Computed values

Task: estimate the BEEF-vdW result for F6 Mo1 Zn1 (space group R3̄, #148).
Answer: net magnetization 0.25 μB/atom

Q: What does r2SCAN meta-GGA give for Mg2 O3 V1 (space group C2/m, #12)?
A: The net magnetization is 0.00 μB/atom.

Q: What does LDA (VWN) give for L21 MnPd₂In (under 5 GPa)?
A: The net magnetization is 1.02 μB/atom.

Q: What does MS-PBEl give for Co1 Ni3 (space group R3̄m, #166) (biaxially strained by +2.4% in the (0001) plane)?
A: The net magnetization is 0.96 μB/atom.
In the lab, unstrained Co0.25Ni0.75 (alloy, Fm-3m) shows a saturation moment per atom of 0.89 μB.

Task: estimate the DFT (PBEsol) result for Co8 Pt1 Rh1 (space group P4/m, #83).
Answer: net magnetization 1.45 μB/atom

Q: What does WC give for Al3 Fe4 Si1 (space group P4/mmm, #123)?
A: The net magnetization is 0.18 μB/atom.

Task: estimate the PBEsol+SOC result for Al2 Fe3 Ga1 (space group P4/mmm, #123) (biaxially strained by -3.6% in the (001) plane).
Answer: net magnetization 0.35 μB/atom

Q: What does TM give for CdI2-type VTe₂ (sheared by +2.25% between the [11̄00] and [112̄0] axes)?
A: The net magnetization is 0.41 μB/atom.

Task: estimate the r²SCAN+rVV10 result for C2 Mg1 Mn1 O6 (space group R3̄, #148) (biaxially strained by -0.5% in the (101̄0) plane).
Answer: net magnetization 0.50 μB/atom

Task: estimate the HSE06 hybrid DFT result for Fe2Si (space group P-3m1) (+0.75% shear strain between [0001] and [11-20]).
Answer: net magnetization 1.64 μB/atom

Q: What does r²SCAN-L give for inverse Heusler Co₂NiGa?
A: The net magnetization is 0.80 μB/atom.

Q: What does HISS give for Br2 Cl4 Cs2 Mo1 (space group I4/mmm, #139)?
A: The net magnetization is 0.22 μB/atom.

Q: What does HSE06 hybrid DFT give for Fe1 Na1 O3 (space group R3̄c, #167) (remark: not the ground state)?
A: The net magnetization is 0.00 μB/atom.

Q: What does r2SCAN meta-GGA give for La2Mn2O3Te2 (space group I4/mmm) (-2.4% biaxial strain in the (100) plane, other dimensions held)?
A: The net magnetization is 0.00 μB/atom.

Q: What does HSEsol give for Eu1 La1 Po2 (space group P4/mmm, #123) (sheared by +2.25% between the [001] and [100] axes)?
A: The net magnetization is 1.76 μB/atom.

Task: estimate the AM05 result for Cr1 Hf2 N3 (space group Immm, #71) (biaxially strained by -0.75% in the (001) plane).
Answer: net magnetization 0.37 μB/atom

Task: estimate the WC result for MnCuZn6 (space group P4/mmm) (+2% biaxial strain in the (001) plane).
Answer: net magnetization 0.39 μB/atom

Task: estimate the r²SCAN+rVV10 result for Co4 Ni1 Pt1 (space group P6/mmm, #191) (under 6 GPa).
Answer: net magnetization 1.50 μB/atom

Q: What does HSE06 hybrid DFT give for Al1 Co2 Si1 (space group P4/mmm, #123)?
A: The net magnetization is 0.36 μB/atom.

Task: estimate the r²SCAN+rVV10 result for Mn1 Ni2 Pd1 (space group C2/m, #12).
Answer: net magnetization 1.36 μB/atom

Task: estimate the DFT-LDA result for Fe3 V1 Zr2 (space group R3̄m, #166) (under 16 GPa) (remark: doubtful: it relaxed to a cell whose proportions differ from the given one's by over 8%).
Answer: net magnetization 0.05 μB/atom

Q: What does HLE16 give for Li1 Mn1 O2 (space group P2/c, #13)?
A: The net magnetization is 0.00 μB/atom.

Q: What does PBEsol+SOC give for Cu1 Fe1 O1 (space group P4/nmm, #129) (remark: not the ground state)?
A: The net magnetization is 1.02 μB/atom.

Task: estimate the SOGGA result for Fe3 Ni2 (space group I4/mmm, #139).
Answer: net magnetization 1.72 μB/atom
When Fe0.6Ni0.4 (alloy, Fm-3m) is measured, the saturation moment per atom is 1.82 μB.

Task: estimate the HISS result for Cu1 Mn3 (space group Pm3̄m, #221) (remark: doubtful: the run may have ended in a false, metastable or unconverged electronic or spin state).
Answer: net magnetization 1.05 μB/atom

Q: What does r2SCAN meta-GGA give for Cs2MoOF5 (space group I4mm) (-3.6% biaxial strain in the (001) plane, other dimensions held)?
A: The net magnetization is 0.11 μB/atom.

Task: estimate the r2SCAN meta-GGA result for Al1 Co2 Fe1 (space group Fm3̄m, #225) (-3.6% [001] uniaxial strain, lateral dimensions fixed).
Answer: net magnetization 1.25 μB/atom
Measurements on unstrained Al1 Co2 Fe1 (L2_1, Fm-3m) find a saturation moment per atom of 1.23 μB.

Q: What does LDA+SOC give for Ir1 Mg4 Mn1 (space group I422, #97)?
A: The net magnetization is 0.65 μB/atom.

Q: What does DFT-LDA give for Ge1 Mn2 (space group P6₃/mmc, #194) (biaxially strained by +1% in the (0001) plane)?
A: The net magnetization is 1.75 μB/atom.

Task: estimate the r2SCAN meta-GGA result for Fe1 Ta5 (space group P4/mmm, #123).
Answer: net magnetization 0.10 μB/atom

Task: estimate the r2SCAN meta-GGA result for Ag8 Mn1 (space group I4/mmm, #139) (remark: not the ground state).
Answer: net magnetization 0.51 μB/atom

Q: What does r2SCAN meta-GGA give for L11 CuNi (space group R3̄m, #166) (remark: doubtful)?
A: The net magnetization is 0.21 μB/atom.